Computed values

Formula	Symmetry	Case	Theory	Remark	Result
AlSb	F-43m	Fe on Al's site, neutral, 5 unpaired electrons, 1e20 defects/cm³	PBEsol (partly with r2SCAN force constants) + T-matrix and Boltzmann transport	the same calculation in r2SCAN missed its lab check; leaves out scattering by the defect's spin or reorientation	lattice thermal conductivity at 300 K (free paths limited by boundaries to 20 nm) 4.07 W/(m K); lattice thermal conductivity at 300 K (free paths limited by boundaries to 100 nm) 8.55 W/(m K); lattice thermal conductivity at 300 K (free paths limited by boundaries to 1000 nm) 16.7 W/(m K)
zinc-blende GeSi	F-43m	Er on Ge's site, ordered model, charge +1, Er relaxed off the site, no free-carrier scattering	r2SCAN + T-matrix and Boltzmann transport	this method missed its lab check on dopants that give free carriers; the real, disordered material conducts heat much less well; sensitive to a small gap between the defect's levels	lattice thermal conductivity at 300 K (1e17 defects/cm³) 125 W/(m K); lattice thermal conductivity at 300 K (1e18 defects/cm³) 112 W/(m K); lattice thermal conductivity at 300 K (1e19 defects/cm³) 71.1 W/(m K); lattice thermal conductivity at 300 K (1e20 defects/cm³) 27.8 W/(m K)
monoclinic zirconium dioxide	-	Ge at the Zr position, neutral defects, 1 × 10²⁰ cm⁻³, directionally averaged	r2SCAN + T-matrix and Boltzmann transport	this method missed its lab check; the host's anharmonic force constants fit less well than usual	lattice thermal conductivity at 300 K (with only the defect's mass change) 10.7 W/(m K); lattice thermal conductivity at 300 K (with only the defect's force-constant change) 9.35 W/(m K)
ZnInGaO4	R3m	Ca on Ga's site, ordered model, charge -1, no free-carrier scattering, 1e20 defects/cm³	HSE06 (partly with r2SCAN force constants) + T-matrix and Boltzmann transport	the same calculation in r2SCAN missed its lab check on dopants that give free carriers; the defect's scattering is probably a little low; the real, disordered material conducts heat much less well	lattice thermal conductivity at 300 K (along c) 16.5 W/(m K)
wurtzite ZnO	P63mc	Ce on Zn's site, charge +2, no free-carrier scattering, 1e20 defects/cm³	PBEsol (partly with r2SCAN force constants) + T-matrix and Boltzmann transport	the same calculation in r2SCAN missed its lab check on dopants that give free carriers; the defect's scattering is probably a little low	lattice thermal conductivity at 300 K (perpendicular to c) 21.5 W/(m K); lattice thermal conductivity at 300 K (along c) 22.5 W/(m K)
ZB gallium(III) arsenide	-	Sn at the As position, q = +1, S = 2/2, without phonon–carrier scattering, n_def = 1×10²⁰ cm⁻³	HSE06 (partly with r2SCAN force constants) + T-matrix and Boltzmann transport	the same calculation in r2SCAN missed its lab check on dopants that give free carriers; leaves out scattering by the defect's spin or reorientation; rough, as its electronic state depends on the k-points	lattice thermal conductivity at 300 K (with only the defect's mass change) 40.8 W/(m K)
diamond-cubic Ge	Fd-3m	Sr on Ge's site, charge -2, Sr relaxed off the site, like an interstitial beside a vacancy, no free-carrier scattering	HSE06 (partly with r2SCAN force constants) + T-matrix and Boltzmann transport	the same calculation in r2SCAN missed its lab check on dopants that give free carriers; rough, as it's largely extrapolated to long waves; from a small supercell, whose images affect the defect strongly; rough, as an atom is too loosely held to be harmonic	lattice thermal conductivity at 300 K (1e21 defects/cm³) 5.64 W/(m K)
4H-silicon carbide	-	Cr interstitial, 4H polytype, charge +1, 1 unpaired electron(s), no free-carrier scattering, 1×10²⁰ defects/cm³	HSE06 (partly with r2SCAN force constants) + T-matrix and Boltzmann transport	the same calculation in r2SCAN missed its lab check on dopants that give free carriers; the defect's scattering is probably a little low; leaves out scattering by the defect's spin or reorientation	lattice thermal conductivity at 300 K (perpendicular to c) 255 W/(m K); lattice thermal conductivity at 300 K (along c) 216 W/(m K)
silicon-I	-	substitutional S atom, charge q = 0, n_def = 1×10²⁰ cm⁻³	r2SCAN + T-matrix and Boltzmann transport	this method missed its lab check; rough, as its electronic state depends on the k-points; sensitive to a small gap between the defect's levels	lattice thermal conductivity at 300 K (with only the defect's mass change) 163 W/(m K); lattice thermal conductivity at 300 K (with only the defect's force-constant change) 59.0 W/(m K)
β-silicon nitride	P6_3/m, no. 176	Sr at the Si position, Sr shifted off its lattice site (interstitial-like, adjacent vacancy), net defect charge -2, no phonon scattering by carriers, direction-averaged	r2SCAN + T-matrix and Boltzmann transport	this method missed its lab check on dopants that give free carriers; the defect's scattering is probably a little low; this method makes the pure crystal's conductivity far too high	lattice thermal conductivity at 300 K (1e17 defects/cm³) 204 W/(m K); lattice thermal conductivity at 300 K (1e18 defects/cm³) 194 W/(m K); lattice thermal conductivity at 300 K (1e19 defects/cm³) 147 W/(m K); lattice thermal conductivity at 300 K (1e20 defects/cm³) 62.6 W/(m K)
rutile stannic oxide	-	Mg at the Sn position, q = -1, S = 1/2, no electron-phonon scattering, defect density 1e20 cm⁻³, orientational average	HSE06 (partly with r2SCAN force constants) + T-matrix and Boltzmann transport	the same calculation in r2SCAN missed its lab check on dopants that give free carriers; the defect's scattering is probably a little low; leaves out scattering by the defect's spin or reorientation; the change in the bonds probably reaches beyond the atoms calculated	lattice thermal conductivity at 300 K (with only the defect's force-constant change) 31.0 W/(m K)
2H-aluminum nitride	-	Ru interstitial, q = +2, without phonon-carrier scattering, orientational average	r2SCAN + T-matrix and Boltzmann transport	this method missed its lab check on dopants that give free carriers; the defect's scattering is probably a little low	lattice thermal conductivity at 300 K (1e17 defects/cm³) 343 W/(m K); lattice thermal conductivity at 300 K (1e18 defects/cm³) 333 W/(m K); lattice thermal conductivity at 300 K (1e19 defects/cm³) 266 W/(m K); lattice thermal conductivity at 300 K (1e20 defects/cm³) 117 W/(m K); lattice thermal conductivity at 300 K (1e21 defects/cm³) 33.9 W/(m K)
zinc-blende GaP	F-43m	Ru on Ga's site, charge +1, no free-carrier scattering, 1e20 defects/cm³	r2SCAN + T-matrix and Boltzmann transport	this method missed its lab check on dopants that give free carriers; the defect's scattering is probably a little low	lattice thermal conductivity at 300 K (with only the defect's force-constant change) 80.9 W/(m K)
corundum-type gallium(III) oxide	-	Cu at the Ga position, 1×10^20 uncharged defects per cm³, each with 2 unpaired electrons, mean over directions	r2SCAN + T-matrix and Boltzmann transport	this method missed its lab check; leaves out scattering by the defect's spin or reorientation	lattice thermal conductivity at 300 K (free paths limited by boundaries to 20 nm) 5.91 W/(m K); lattice thermal conductivity at 300 K (free paths limited by boundaries to 100 nm) 9.19 W/(m K); lattice thermal conductivity at 300 K (free paths limited by boundaries to 1000 nm) 13.6 W/(m K)
C	Fd-3m	Mo on C's site, charge +2, Mo relaxed off the site, no free-carrier scattering	PBEsol (partly with r2SCAN force constants) + T-matrix and Boltzmann transport	the same calculation in r2SCAN missed its lab check on dopants that give free carriers; rough, as it's largely extrapolated to long waves; from a small supercell, whose images affect the defect strongly	lattice thermal conductivity at 300 K (1e21 defects/cm³) 115 W/(m K)
bixbyite indium(III) oxide	Ia-3, no. 206	Y at the In position, C2 site of the In sublattice, net charge +2, ignoring scattering by free electrons and holes	PBEsol (partly with r2SCAN force constants) + T-matrix and Boltzmann transport	the same calculation in r2SCAN missed its lab check on dopants that give free carriers; the defect's scattering is probably a little low	lattice thermal conductivity at 300 K (1e17 defects/cm³) 12.8 W/(m K); lattice thermal conductivity at 300 K (1e18 defects/cm³) 12.8 W/(m K); lattice thermal conductivity at 300 K (1e19 defects/cm³) 12.5 W/(m K); lattice thermal conductivity at 300 K (1e20 defects/cm³) 10.7 W/(m K); lattice thermal conductivity at 300 K (1e21 defects/cm³) 6.19 W/(m K)
zinc blende gallium antimonide	F-43m, no. 216	Cu at the Ga position, q = -2, n_def = 1 × 10²⁰ cm⁻³, no scattering by free carriers	r2SCAN + T-matrix and Boltzmann transport	this method missed its lab check on dopants that give free carriers	lattice thermal conductivity at 300 K (with only the defect's mass change) 36.1 W/(m K)
sphalerite zinc(II) selenide	-	N at the Se position, q = -1, no scattering by free electrons or holes	r2SCAN + T-matrix and Boltzmann transport	this method missed its lab check on dopants that give free carriers; the defect's scattering is probably a little low	lattice thermal conductivity at 300 K (1e17 defects/cm³) 18.2 W/(m K); lattice thermal conductivity at 300 K (1e18 defects/cm³) 18.1 W/(m K); lattice thermal conductivity at 300 K (1e19 defects/cm³) 17.6 W/(m K); lattice thermal conductivity at 300 K (1e20 defects/cm³) 14.6 W/(m K); lattice thermal conductivity at 300 K (1e21 defects/cm³) 8.16 W/(m K)
zinc blende indium(III) arsenide	F-43m, no. 216	Gd at the In position, charge q = 0, n_def = 1×10²⁰ cm⁻³	r2SCAN + T-matrix and Boltzmann transport	this method missed its lab check; the host's gap nearly or wholly closes in this functional	lattice thermal conductivity at 300 K (free paths limited by boundaries to 20 nm) 2.71 W/(m K); lattice thermal conductivity at 300 K (free paths limited by boundaries to 100 nm) 5.04 W/(m K); lattice thermal conductivity at 300 K (free paths limited by boundaries to 1000 nm) 8.41 W/(m K)